First-principles data

Li2ReS3 [R-3c] was studied in r2SCAN meta-GGA, where its formation energy per atom equals -0.86 eV per atom.
TiFe2Ga [Fm-3m] was studied in AM05, where its average band velocity magnitude at E_F equals 1.780 10⁵ m/s, its spin polarisation near the Fermi level equals -83.47 % and its maximum spin magnetic moment on a single atom equals 0.657 Bohr magnetons.
C2H4S2 [Pna21] (at 1.5 GPa) was studied in HSE06+D3, where its calculated band gap E_g equals 2.99 eV.
Within HSE12s, FeGaIrPt [F-43m] (constrained to the FeIrNiGa lattice) is found to have a total magnetic moment per atom of 1.24 μ_B/atom.
Within vdW-DF-C09, SSe5Sn5Te4 [P3m1] is found to have a density of states N(E) averaged over approximately E_F ± 0.4 eV of 0.298 states/eV per atom.
MoNi2S2Se4 [P3m1] was studied in HSE06 hybrid DFT (remark: doubtful: it includes the strain energy of another functional's geometry), where its formation energy per atom equals -0.33 eV per atom.
CoAuAgIn [F-43m] was studied in DFT (PBEsol) (remark: not the ground state), where its V/N equals 16.0 Å3/atom.
MgRuCo2C [P4/mmm] (+3% biaxial strain in the (001) plane, other dimensions held) was studied in DFT-LDA, where its total magnetic moment per atom equals 0.36 μ_B/atom.
Within r2SCAN meta-GGA, C2GePb [P3m1] (remark: doubtful: it includes the strain energy of another functional's geometry) is found to have a formation energy per atom of 0.99 eV per atom.
Within DFT (PBEsol), Al2LaPd2 [P4/nmm] (biaxially strained by +0.5% in the (001) plane) is found to have a V/N of 19.3 Å3/atom.
Within r2SCAN-L, B2CdO4 [Cccm] (remark: doubtful) is found to have a hole effective mass (harmonic mean over directions) of 1.845 m₀.
Ca5SeTe4 [C2/m] was studied in OFR2 (remark: doubtful: it includes the strain energy of another functional's geometry), where its formation energy per atom equals -1.83 eV per atom.